According to GGA-PBEsol, wurtzite gallium monophosphide has a lowest ω<sub>opt</sub>(Γ) (< 0 if imaginary) of 73.22 cm⁻¹.

At the PET-MAD-S 1.6 (machine-learned potential) level, SnSi<sub>2</sub>O<sub>6</sub> in #5 (uniaxial ε_[100] = +3%, ε<sub>⊥</sub> = 0) shows a lowest ω<sub>opt</sub>(Γ) (< 0 if imaginary) of 106.6 cm⁻¹.

At the PET-OMat-S (machine-learned potential) level, K<sub>4</sub>SnP<sub>2</sub> (potassium tin phosphide) in #166 shows a lowest ω<sub>opt</sub>(Γ) (< 0 if imaginary) of -143.9 cm⁻¹.

According to SevenNet-l3i5 (machine-learned potential), rutile tin(IV) oxide (uniaxial ε_[100] = +1.5%, ε<sub>⊥</sub> = 0) has a lowest ω<sub>opt</sub>(Γ) (< 0 if imaginary) of 122.0 cm⁻¹.

According to GGA-PBEsol, RuGe (ruthenium germanide) in #221 (+2.4% uniaxial deformation along [001]) has a lowest ω<sub>opt</sub>(Γ) (< 0 if imaginary) of 162.9 cm⁻¹.

At the r²SCAN level, ZnAl<sub>2</sub> intermetallic in #164 (-3% biaxial strain in (0001), no Poisson relaxation) (remark: doubtful: the k-mesh, or the interpolation on it, may be too coarse) shows a lowest ω<sub>opt</sub>(Γ) (< 0 if imaginary) of 104.1 cm⁻¹.

According to PET-OMAD-S (machine-learned potential), Ga<sub>2</sub>Al<sub>2</sub>N<sub>3</sub>Sb in #6 has a lowest ω<sub>opt</sub>(Γ) (< 0 if imaginary) of 78.46 cm⁻¹.

According to GGA-PBE, InGaPAs in #115 (biaxially strained by -2.4% in the (110) plane) has a lowest ω<sub>opt</sub>(Γ) (< 0 if imaginary) of 50.96 cm⁻¹.

According to Stillinger-Weber (force field), ordered Cd<sub>0.5</sub>Hg<sub>0.5</sub>Se in #156 (-0.75% uniaxial deformation along [1-100]) has a lowest ω<sub>opt</sub>(Γ) (< 0 if imaginary) of 58.66 cm⁻¹.

According to PET-MAD-S 1.6 (machine-learned potential), W2MoN3 in P-6m2 has a lowest ω<sub>opt</sub>(Γ) (< 0 if imaginary) of 66.13 cm⁻¹.

At the SevenNet-0+D3(BJ) (machine-learned potential) level, a sheet of MoTe2 shows a lowest ω<sub>opt</sub>(Γ) (< 0 if imaginary) of 81.55 cm⁻¹.

According to SevenNet-l3i5 (machine-learned potential), CaCdSi<sub>2</sub>O<sub>6</sub> in #15 has a lowest ω<sub>opt</sub>(Γ) (< 0 if imaginary) of 74.33 cm⁻¹.

At the GGA-PBE level, vacancy-ordered double perovskite potassium hexabromostannate(IV) in #225 (-1.5% biaxial strain in (110), no Poisson relaxation) shows a lowest ω<sub>opt</sub>(Γ) (< 0 if imaginary) of -33.04 cm⁻¹.

According to rev-vdW-DF2, Ir3Al in Pm-3m has a lowest ω<sub>opt</sub>(Γ) (< 0 if imaginary) of 90.03 cm⁻¹.

In experiments on unstrained TiO2 (anatase, I41/amd), the refractive index is 2.52 (mean index). In experiments on unstrained TiO2 (phase not stated), the size of the birefringence is 0.287 (single crystal). In experiments on unstrained TiO2 (rutile, P42/mnm), the electronic permittivity is 7.37 (weighted mean over directions). According to GGA-PBE, titanium(IV) oxide (TiO<sub>2</sub>) in #137 (using the HfO<sub>2</sub> cell parameters) has a lowest ω<sub>opt</sub>(Γ) (< 0 if imaginary) of -135.5 cm⁻¹, an orientationally averaged electronic relative permittivity ε<sub>r</sub>,∞ of 8.741, a long-wavelength refractive index n<sub>∞</sub> averaged over polarisation directions of 2.957 and an optical birefringence (extraordinary minus ordinary) of -0.613.

At the SevenNet-0 (machine-learned potential) level, HfNiSi (hafnium nickel silicide) in #216 shows a lowest ω<sub>opt</sub>(Γ) (< 0 if imaginary) of 174.2 cm⁻¹.